Calculated properties

Within rSCAN, a P atom occupying a C lattice site (PC) (site 2 of 2) in epsilon-Fe2N-type W₂C (substituted fraction x = 1/9) is found to have a density of states N(E) averaged over approximately E_F ± 0.4 eV of 0.560 states/eV per atom.
A neutral Cu monovacancy (VCu) in tetragonal Cu₄TiP₂As₂ (P4/mmm) (36-atom supercell) was studied in GGA-PBE, where its density of states N(E) averaged over approximately E_F ± 0.4 eV equals 0.496 states/eV per atom.
A Sb atom occupying a Mo lattice site (SbMo) in hexagonal TaMoS₂Se₂ (P6̄m2) (substituted fraction x = 1/4) was studied in PBE+D3(BJ) (remark: doubtful), where its density of states N(E) averaged over approximately E_F ± 0.4 eV equals 0.527 states/eV per atom.
A neutral Ti monovacancy (VTi) (3-fold site) in trigonal Ti₃Ta₃Al₂C₄ (P3̄m1) (48-atom supercell) was studied in r²SCAN, where its density of states N(E) averaged over approximately E_F ± 0.4 eV equals 0.333 states/eV per atom.
A N atom occupying a H lattice site (NH) in ε-ZrH₂ (substituted fraction x = 1/32) was studied in GGA-PBEsol, where its density of states N(E) averaged over approximately E_F ± 0.4 eV equals 0.278 states/eV per atom.
Within r²SCAN, an O atom occupying a N lattice site (ON) in rock-salt TiN (substituted fraction x = 1/16) is found to have a density of states N(E) averaged over approximately E_F ± 0.4 eV of 0.399 states/eV per atom.
Within PBE+D3(BJ), hexagonal TaMo₂SnSe₆S₂ (P6̄m2) is found to have a density of states N(E) averaged over approximately E_F ± 0.4 eV of 0.351 states/eV per atom and an E_mix (ref. TaMo₂SnS₈ and TaMo₂SnSe₈, both P6̄m2) of 12.17 meV atom⁻¹.
Within WC, orthorhombic HfZr₂TiN₄ (Cmmm) is found to have a density of states N(E) averaged over approximately E_F ± 0.4 eV of 0.372 states/eV per atom.
A neutral Sn monovacancy (VSn) (site 1 of 3) in trigonal Sn₃SiGe₄ (P3m1) (32-atom supercell) was studied in LDA, where its density of states N(E) averaged over approximately E_F ± 0.4 eV equals 0.240 states/eV per atom.
hexagonal TiMoN₂ (P6̄m2) was studied in LDA, where its density of states N(E) averaged over approximately E_F ± 0.4 eV equals 0.344 states/eV per atom.
Within GGA-PBE, a Hf atom occupying a Zr lattice site (HfZr) (site 4 of 4) in monoclinic Zr₂As₃P (Pm) (12.5% Hf doping) is found to have a density of states N(E) averaged over approximately E_F ± 0.4 eV of 0.180 states/eV per atom.
A neutral Al monovacancy (VAl) in tetragonal ThAl₄C₄ (I4/m) (27-atom supercell) was studied in r²SCAN+SOC, where its density of states N(E) averaged over approximately E_F ± 0.4 eV equals 0.386 states/eV per atom.